DFT results

TaVS5 [Pm], at 6 GPa by GGA-PBEsol -> volume per atom 18 A^3/atom